Computed values

Measurements on CaO2 (I4/mmm) find a density of 3.23 g/cm³. According to r2SCAN, CaO₂ (P4₂/mnm) has a mass density of 3.09 g/cc, an energy relative to the most stable decomposition products of 143 meV atom⁻¹ and an E_coh of 4.61 eV atom⁻¹.

According to r2SCAN, ScZr₂V₃N₃ (P4/mmm) has a mass density of 6.11 g/cc, an energy relative to the most stable decomposition products of 1 meV atom⁻¹, an E_coh of 6.25 eV atom⁻¹ and a Fermi-level density of states of 0.40 per eV per atom.

According to r2SCAN+U, CaCo₃Ti₄O₁₂ (Im-3) has a mass density of 4.82 g/cc and an energy relative to the most stable decomposition products of 34 meV atom⁻¹.

According to r2SCANh, Ti5Sn17O38(AsO6)(AsO4) (C2) has a mass density of 6.35 g/cc.

According to r2SCAN, Al6CrV4SiO24 (P1) has a mass density of 3.29 g/cc, an energy relative to the most stable decomposition products of 28 meV atom⁻¹ and an E_coh of 6.02 eV atom⁻¹.

When TaSi2 (hexagonal, P6222) is measured, the density is 9.07 g/cm³ (X-ray density). At the r2SCAN level, TaSi₂ (I4/mmm) shows a mass density of 9.05 g/cc, an energy relative to the most stable decomposition products of 82 meV atom⁻¹, an E_coh of 6.14 eV atom⁻¹ and a Fermi-level density of states of 0.26 per eV per atom.

At the r2SCAN level, ScPt₅Ge (P4/mmm) shows a mass density of 16.08 g/cc and a Fermi-level density of states of 0.30 per eV per atom.

At the r2SCAN level, Pd₃Hg₂Se (Cmcm) shows a mass density of 11.80 g/cc, an energy relative to the most stable decomposition products of 195 meV atom⁻¹, an E_coh of 2.71 eV atom⁻¹ and a Fermi-level density of states of 0.54 per eV per atom.